First-principles data

When an MFM capacitor of tetragonal (P4mm) PbTiO3 (001) with its VN(001) top and bottom electrodes shorted (16 cation planes thick, ending in TiO2 below and PbO above, rock-salt VN strained to fit the film, abrupt single-domain model, polarized away from the top interface, at the interface that the polarization points toward) is calculated with r²SCAN+rVV10 (remark: not checked against measurements; the electrode is strained by up to 5.3%), the areal density of contacts between oxygen in the film and vanadium in the electrode is 13.3 per nm², the shortest O(film)–V(electrode) distance is 2.07 angstrom, the avg. contact length, film O to electrode V is 2.07 angstrom, the areal density of contacts between titanium in the film and nitrogen in the electrode is 6.6 per nm², the shortest Ti(film)–N(electrode) distance is 2.13 angstrom and the ⟨d⟩ of Ti(film)–N(electrode) contacts is 2.13 angstrom.
We ran HSE06 on r²SCAN geometries on O_i at the Ga core of the full 60° dislocation in GaAs [F-43m, cubic] (Burgers vector 1/2⟨110⟩, line along ⟨110⟩, glide plane (111), core structure: glide set, with a 5/7 ring and a single period, one defect per 16.0 Å of line) (remark: the same calculation in r2SCAN missed its lab check in Si) and found that its defect–dislocation binding energy for q = 0, positive for attraction is 2.27 eV.
We ran hybrid DFT (HSE06) on substitutional Co on the Si site (CoSi) in Si2N2O [Cmc21, orthorhombic] (charge -1, spin 2, about C1 symmetry, nucleus: N with 2 Si at 1.68 Å and 1 Co at 1.88 Å, 1.88 Å from the atom with the most spin) and found that its isotropic hyperfine parameter A_iso of ¹⁴N is 7.52 MHz, its ¹⁴N anisotropic hyperfine constant b (A∥ = a + 2b) is -1.47 MHz, its quadrupolar coupling constant CQ for nitrogen-14 is -0.93 MHz, its η is 0.61, its Voronoi spin population of the atom is 0.199 electrons and its s-orbital spin population in the atom's PAW sphere is 0.012 electrons.
We ran r²SCAN+rVV10 on a single Ti adatom at a close-packed step of Ta(110) (remark: functionals disagree on its spin; the slab's magnetism may be an artefact) and found that its energy change on moving from the terrace to the foot of the step is -0.898 eV.
When an ordered monolayer of the carboxylic acid C13H23F3O2 (R-COOH → RCOO* + H*, R = 12,12,12-trifluorododecyl, H* on a surface anion) on bare monoclinic HfO2(001) substrate (surface density 2.53 molecules per nm², 2 in each cell) is calculated with optB88-vdW on rev-vdW-DF2 geometries (remark: this kind of calculation missed its lab check; such changes were mostly too negative; the surface may rebuild to a lower form; includes a rearrangement of the surface), the coating-induced vacuum level shift without band bending is -0.64 eV.
We ran rev-vdW-DF2 on Ti on the Mo sublattice in 2D Janus MoSSe (2H, free-standing monolayer) and found that its stable charge state at midgap Fermi level is -1 e.
When Al migration along the N-terminated Ir(111)/TiN(111) coincidence interface (16:13 heterointerface supercell, azimuthal angle 13.9°, misfit strain of 0.8% and 0.8% accommodated in TiN) is calculated with DFT-PBEsol (remark: the same calculation in r2SCAN missed its lab check; an idealized interface), the diffusion barrier of the Al_IrV_Ir pair along [-101] is 2.52 eV, the diffusion barrier of the Al_IrV_Ir pair along [1-21] is 2.52 eV, the Al interstitial(cy) migration barrier along [-101] is 1.60 eV and the Al interstitial(cy) migration barrier along [1-21] is 1.60 eV.
When substitutional Al on the C site (AlC) in 4H-SiC (4H, hexagonal C site, q=+4, 1 unpaired e⁻, Al in a vacancy–interstitial-like position, 1·10²⁰ defects per cm³, free-carrier scattering neglected) is calculated with HSE06 (partly with r²SCAN force constants) + T-matrix and Boltzmann transport (remark: the same calculation in r2SCAN missed its lab check on dopants that give free carriers; the defect's scattering is probably a little low; leaves out scattering by the defect's spin or reorientation; rough, as its electronic state depends on the k-points), the average inverse phonon lifetime due to defects at 2 THz is 2.7 ns⁻¹, the average inverse phonon lifetime due to defects at 3 THz is 24 ns⁻¹, the average inverse phonon lifetime due to defects at 4 THz is 180 ns⁻¹, the average inverse phonon lifetime due to defects at 6 THz is 260 ns⁻¹, the average inverse phonon lifetime due to defects at 8 THz is 210 ns⁻¹ and the average inverse phonon lifetime due to defects at 12 THz is 210 ns⁻¹.